Within r²SCAN, SnPb3O8 [Pm] is found to have a mixing energy relative to PbO$_2$ and SnO$_2$ in the Pnma structure of 11.10 meV atom⁻¹.